Computed values

According to PBE, a (11-20) slab of MgPbSSe [R3m, no. 160] (8.1 Å film) has an electron affinity (EA) of 3.24 eV.

According to PBE, a (001) slab of rutile tin dioxide [P42/mnm, no. 136] (4.8 Å film) has an electron affinity (EA) of 5.66 eV. Experiment gives SnO2 (P42/mnm) an electron affinity of 4.8 eV.

At the r2SCAN level, a freestanding sheet of W3SeS5 (remark: doubtful) shows an electron affinity (EA) of 3.59 eV.

According to PBEsol, a freestanding sheet of WMo2S6 [Cm, no. 8] (1 layer) has an electron affinity (EA) of 4.11 eV.

According to PBEsol, a sheet of Pt2SeS3 (remark: doubtful) has an electron affinity (EA) of 4.75 eV.

According to PBE, a (11-20) slab of GaAl4As3Sb2 [R3m, no. 160] (8.4 Å film) has an electron affinity (EA) of 4.11 eV.

According to PBEsol, a (11-20) slab of thallium indium disulfide-II (7.7 Å film) has an electron affinity (EA) of 4.58 eV.

At the PBE+D4 level, the (110) surface of chalcopyrite CuInS2 [I-42d] (7.9 Å film) shows an electron affinity (EA) of 4.38 eV. As measured, CuInS2 (chalcopyrite, I-42d) has an electron affinity of 4.04 eV.